Calculated properties

Q: What does r2SCAN meta-GGA give for a neutral Va_N center (site 2 of 2) in Sc2N (R-3m, rhombohedral) (24-atom cell)?
A: The electronic density of states near the Fermi level (within about 0.4 eV) is 0.867 states/eV per atom.

Q: What does r2SCAN+rVV10 give for a Sn_Al center in La3Al2O7 (I4/mmm, tetragonal) (1 in 8)?
A: The energy of substitution is 6.95 eV.

Q: What does r2SCAN meta-GGA give for a Pd_Ir center (site 3 of 4) in Hf2ZrIr9 (P4/mmm, tetragonal) (11.1% Pd)?
A: The cell parameter a is 3.957 Å, the lattice constant c is 11.81 Å, the mean distance between the dopant and its 12 nearest neighbours is 2.797 Å and the relative change in mean atomic volume is 0.250 %.

Task: estimate the HSE06 hybrid DFT result for Np2Pt2In (100) (P4/mbm, tetragonal) (7.6 Å film) (remark: not the ground state).
Answer: net magnetic moment μ 1.68 μB/atom

Q: What does GGA-PBEsol give for a Hf_Ta center in TaRhCo4 (F-43m, cubic) (1 in 4)?
A: The electronic density of states near the Fermi level (within about 0.4 eV) is 1.326 states/eV per atom, the spin polarization near EF is -54.18 %, the cell spin magnetic moment is 22.71 Bohr magnetons and the maximum site-projected spin moment is 1.410 Bohr magnetons.

Q: What does PBEsol+D3 give for MgCd2S2Te (P3m1) (remark: doubtful: it includes the strain energy of another functional's geometry)?
A: The ΔEf is -0.75 eV/atom.

Q: What does r2SCAN meta-GGA give for a Zr_Mg center in MgAl2O4 (Cmcm, orthorhombic) (1 in 6) (remark: doubtful)?
A: The energy of substitution is 4.41 eV.

Q: What does OFR2 give for the (11-20) surface of V2Ru (P-3m1) (8.4 Å film)?
A: The electronic density of states near the Fermi level (within about 0.2 eV) is 0.995 states/eV per atom.

Q: What does PET-MAD-S 1.6 (machine-learned potential) give for V3Al (Cmmm)?
A: The cell volume per atom is 13.8 Å3/atom.

Q: What does DFT-LDA give for MgRuRhSi (110) (F-43m, cubic) (8.4 Å film)?
A: The E_vac − EF is 4.58 eV.

Q: What does SevenNet-l3i5 (machine-learned potential) give for a neutral Sc vacancy (site 2 of 2) in Sc3Ga2Al3P8 (Cmm2) (32-atom cell, from the pure elements) (remark: doubtful: the cell, or its vacuum, may be too small for this result)?
A: The formation energy E_f is 3.87 eV.

Q: What does N12-SX give for AgCu2PSe4 (100) (I-42m, tetragonal) (5.7 Å film)?
A: The electron affinity is 3.30 eV.